formula; symmetry; system; method; remark; result; lab value
Zr4SiC2; Cmcm; -; HSE06 hybrid DFT; -; calculated VBM–CBM gap 0.00 eV; -
Ni3CuAl4; Im-3m; neutral Al-on-Cu antisite, 32-atom cell; DFT (PBEsol); -; electronic density of states near the Fermi level (within about 0.4 eV) 0.310 states/eV per atom; -
Ta3W3Mo; R3m; V substituting for Mo, 1 in 4; r2SCAN meta-GGA; -; substitution energy E_sub 0.31 eV; -
LaVOSe2; C2/m; Mn incorporated on the vanadium sublattice (Mn_V) (12-fold site), 1 of 6 replaced; HSE06 hybrid DFT; -; "electronic density of states near the Fermi level (within about 0.4 eV) 0.048 states/eV per atom; DOS spin polarization near EF 77.50 %; total spin moment per cell 14 Bohr magnetons; largest atomic spin magnetic moment 3.580 Bohr magnetons"; -
D019 Co3Pt; P63/mmc; -; r2SCAN+rVV10; -; net magnetic moment μ 1.50 μB/atom; -
Fe3Ni2(100) surface; Pmna; slab thickness = 4.0 Å; DFT (PBEsol); -; workfunction 4.86 eV; -
Sc3Rh(010) surface; Pnma; slab thickness = 4.2 Å; DFT (PBEsol); -; workfunction 2.84 eV; -
HP-clinoenstatite magnesium metasilicate; -; Sb incorporated on the Si sublattice (Sb_Si), 25% Sb-doped; DD-RSH-CAM; -; "calculated energy separation between the highest filled and lowest empty states 3.482 eV; total spin moment per cell 1 Bohr magnetons; largest atomic spin magnetic moment 0.321 Bohr magnetons"; -
Ag3BiSe4; I-42m; Hg substituting for Ag (site 1 of 2), 1 in 12; optPBE-vdW; doubtful: it includes the strain energy of another functional's geometry; substitution energy E_sub -0.22 eV; -
cubic zinc(II) selenide; -; Zr incorporated on the Zn sublattice (Zr_Zn), 1 of 16 replaced; DFT (PBEsol); -; "calculated widest DOS gap near the Fermi level EF 1.362 eV; calculated energy separation between the highest filled and lowest empty states 0.000 eV"; ZnSe (F-43m): band gap 2.7 eV (p-type)
Na4UO5; I4/m; neutral O vacancy (5-fold site), 40-atom cell, from the pure elements; r2SCAN meta-GGA; doubtful: it includes the strain energy of another functional's geometry; formation energy E_f 5.16 eV; -
Cu3Pt2Ag4; Fmm2; -; EAM (force field); -; incompressibility 133 GPa; -
Ba2TaN3(001) surface; C2/c; slab thickness = 13.2 Å; HSE12s; doubtful: it includes the strain energy of another functional's geometry; specific surface energy 0.71 J/m^2; -
RbLiTeCl6; P312; -; HSE06 hybrid DFT; -; formation energy per atom -1.26 eV per atom; -
NbW4S5Se5; Cm; sheet, 1 layer; r2SCAN+D3(BJ); -; formation energy per atom -0.78 eV per atom; -
orthorhombic YbCoO3(001) surface; -; slab thickness = 10.0 Å; DFT (PBEsol); 4f levels left out; conduction band minimum below the vacuum level 4.84 eV; -
RhPt3(10-10) surface; R-3m; slab thickness = 7.9 Å; DFT (PBEsol); -; specific surface energy 2.24 J/m^2; -
TiPd(110) surface; P4/mmm; slab thickness = 3.9 Å; DFT (PBEsol); -; workfunction 4.02 eV; -
V13W3; Amm2; Mo incorporated on the W sublattice (Mo_W) (next to 12 V and 2 W), 1 of 6 replaced; HSE06 hybrid DFT; -; electronic density of states near the Fermi level (within about 0.4 eV) 1.121 states/eV per atom; -
disilicon dinitride oxide; Cmc21; -; DFT-LDA; -; formation energy per atom -2.00 eV per atom; formation enthalpy -887.5 kJ/mol (sinoite, 298.15 K)
Ba3FeSb2O6(10-10) surface; P-3m1; slab thickness = 15.0 Å; vdW-DF; not the ground state; calculated VBM–CBM gap 0.00 eV; -
Hf3N2O3; Cmc21; neutral N interstitial (N_i), 32-atom cell, chemical potentials of the pure elements; DFT (PBEsol); -; formation energy E_f 1.45 eV; -
MgMnSi; P4/nmm; -; HSE06 hybrid DFT; doubtful: the result may owe much to the strain of another method's geometry; net magnetic moment μ 1.08 μB/atom; -
W2CoRuCu3Ni; C2/m; -; HSEsol; doubtful; mean atomic volume 12.6 Å3/atom; -